crystal	space group	case	theory	remark	result
trigonal In₄ScSbAs₅N	P3m1	-	r2SCAN	-	E_form -0.20 eV/atom
orthorhombic VCo₂NiSi₂	Pmc2₁	-	SevenNet-0 (machine-learned potential)	without LO-TO splitting	top zone-centre optical mode 441 cm⁻¹
cubic CsPbF3	Pm-3m	+1% uniaxial strain along [111]	HSE06@PBE	-	calculated direct band gap 3.299 eV
o-SiP₂	Pbam	-	r2SCAN+D3(BJ)	-	maximum first-shell bond length around phosphorus 2.328 Å
rhombohedral Al₄C₂Sn	R3m	-	PET-OMat-S (machine-learned potential)	-	min. optical phonon freq. at Γ (imag. as negative) -55.74 cm⁻¹
hexagonal Ti₄ZnGeC₂	P6̄m2	(101̄0) plane strained biaxially by +2%	PBE	-	density of states within about 0.2 eV of the Fermi energy 0.500 states/eV per atom; strain energy 9.307 meV per atom; mean in-plane stress (negative in compression) 5.474 GPa
monoclinic Al₄Se₃S	Pm	-	PBE+D3(BJ)	-	min. optical phonon freq. at Γ (imag. as negative) 65.01 cm⁻¹
rhombohedral V₂Nb₃Ta₂C₇	R3m	uniaxial [0001] strain of -3%	r2SCAN	-	length of lattice vector a 3.143 Å; c lattice constant 51.30 Å; theoretical density 9.383 g/cc; mean nearest-neighbor separation 2.170 Å; shortest Nb–neighbor distance in the first coordination shell 2.188 Å; maximum first-shell bond length around niobium 2.245 Å
Ba2Ti2Se3Te3	P-6m2	at 2 GPa	LAK	doubtful	density of states within about 0.2 eV of the Fermi energy 0.376 states/eV per atom
GeNb3C3Sn	Pm	-	PBEsol	-	average volume per atom 16.8 A^3/atom
trigonal SnSi₄C₅	P3m1	(0001) plane strained biaxially by +0.8%	PBEsol	without LO-TO splitting	top zone-centre optical mode 907 cm⁻¹
trigonal YScInN₃	P3m1	-	PBEsol	-	effective mass of electrons 0.50 m_0